Within rev-vdW-DF2, Ir(Me-amd) adsorbed on Ir(111) (Me-amd: N,N'-dimethylacetamidinate) is found to have a shortest bond from adsorbate Ir to surface Ir of 2.43 Å, a Ir-N bond length within the adsorbate of 2.05 Å, a longest C-N bond length within the adsorbate of 1.45 Å, a Ir-C bond length within the adsorbate of 2.45 Å and a C-C bond length within the adsorbate of 1.49 Å.